DFT results

DFT (PBE) run on ZrOSe (P4/nmm), (100) facet, film thickness 5.5 Å finished: ionization energy = 4.84 eV
SevenNet-l3i5 (machine-learned potential) run on CsKAs2F12 (P-1) finished: heat of formation = -2.48 eV/atom
SevenNet-l3i5 (machine-learned potential) run on Na3LiB4O8 (P1) finished: θ_D from the mean sound velocity = 441.5 K
DFT (LDA) run on InAs (indium arsenide), slab model of the (110) surface, ~13 Å thick, outermost As replaced by P finished: calculated energy gap = 0.49 eV
PBE+D3(BJ) run on ZrSeTe (P3m1), nanosheet, number of layers: 2 finished: ⟨d_NN⟩ = 2.753 Å, distance between the outermost atomic planes = 9.786 Å, mean interlayer spacing ⟨d⟩ = 6.363 Å
DFT (PBE) run on CdSe (cadmium selenide), slab model of the (10-10) surface, ≈15-Å-thick layer finished: calculated energy gap = 1.07 eV
MACE-MPA-0+D3(BJ) (machine-learned potential) run on In2GaP3 (indium gallium phosphide) (P3m1), (11-20) facet, film thickness 4.1 Å finished: surface energy γ = 0.71 J/m^2
optB88-vdW run on C15 ZrCo2 (Fd-3m), Nb substituting for Zr, 25% Nb finished: average DOS within approximately ±0.4 eV of the Fermi level = 1.350 states/eV per atom